DFT results

With PBE, we obtain for the rutile IrO₂(100) surface (6.8 Å film) a γ_surf of 1.91 J/m^2. Calculations on the Ti₂MoAl(110) surface (#225) (8.9 Å film) with PBEsol yield a γ_surf of 2.25 J/m^2. Calculations on the CoCu(112̄0) surface (#187) (5.0 Å film) with vdW-DF-cx (remark: doubtful: it includes the strain energy of another functional's geometry) yield a γ_surf of 2.64 J/m^2. Calculations on the Cd₃Se₂Te(112̄0) surface (#156) (6.7 Å film) with LDA (remark: doubtful: it includes the strain energy of another functional's geometry) yield a γ_surf of 0.38 J/m^2. Calculations on the (110) surface of zinc-blende CuCl (F-43m) (9.4 Å film) with PET-OMat-S (machine-learned potential) yield a γ_surf of 0.01 J/m^2. With PBEsol, we obtain for the (11-20) surface of beta-NaS (P63/mmc) (4.5 Å film) a γ_surf of 0.37 J/m^2. With PET-OMat-S (machine-learned potential), we obtain for the D023-ZrGa₃(100) surface (10.0 Å film) a γ_surf of 1.22 J/m^2. Calculations on the MnCuZn₂(110) surface (#123) (7.7 Å film) with PBEsol (remark: doubtful: it includes the strain energy of another functional's geometry) yield a γ_surf of 1.68 J/m^2. Calculations on the CoNiCu(100) surface (#12) (18.3 Å film) with PBE (remark: doubtful: it includes the strain energy of another functional's geometry) yield a γ_surf of 2.11 J/m^2. With PBEsol, we obtain for the (110) surface of ZrTiSi4 (F222) (6.4 Å film) a γ_surf of 2.25 J/m^2. With r2SCAN, we obtain for the Li₂Pt(112̄0) surface (#191) (6.3 Å film) (remark: doubtful: it includes the strain energy of another functional's geometry) a γ_surf of 1.03 J/m^2. With PET-OMat-S (machine-learned potential), we obtain for the (010) surface of HfZrTiN3 (Imm2) (8.9 Å film) a γ_surf of 1.12 J/m^2. Calculations on the TaW(010) surface (#65) (13.8 Å film) with MACE-MPA-0 (machine-learned potential) yield a γ_surf of 2.78 J/m^2. Calculations on the KLaC₂O₆(010) surface (#8) (7.8 Å film) with PBE+D4 (remark: doubtful: it includes the strain energy of another functional's geometry) yield a γ_surf of 0.46 J/m^2. With PET-OMAD-S (machine-learned potential), we obtain for the CaLaCu₄Ge₄(010) surface (#12) (6.3 Å film) a γ_surf of 1.19 J/m^2. Calculations on the (100) surface of PdNiSi2 (Pmn21) (8.5 Å film) with r2SCAN+rVV10 yield a γ_surf of 1.92 J/m^2. Calculations on the (11-20) surface of MoP (P-6m2) (6.5 Å film) with PBE yield a γ_surf of 2.33 J/m^2. With LDA, we obtain for the GaHg(001) surface (#198) (8.6 Å film) (remark: doubtful: it includes the strain energy of another functional's geometry) a γ_surf of 0.32 J/m^2. Calculations on the B19 MoPt(100) surface (9.0 Å film) with PBE yield a γ_surf of 2.24 J/m^2. With PBEsol, we obtain for the Li₂AgCl₃(010) surface (#71) (5.2 Å film) a γ_surf of 0.16 J/m^2. Calculations on the θ-TaN(112̄0) surface (#187) (7.4 Å film) with PBE yield a γ_surf of 3.07 J/m^2. Calculations on the CdZnSb₄(110) surface (#22) (9.2 Å film) with PBE yield a γ_surf of 0.36 J/m^2. Calculations on the h-MgO(112̄0) surface (8.8 Å film) with PBE yield a γ_surf of 1.16 J/m^2. Experimentally, MgO (Fm-3m) has a mean surface energy of 0.957 J/m² (surface free energy, from surface enthalpy and entropy, powder heat capacity calorimetry). With EAM (force field), we obtain for the AgAl(112̄0) surface (#166) (8.8 Å film) a γ_surf of 1.12 J/m^2.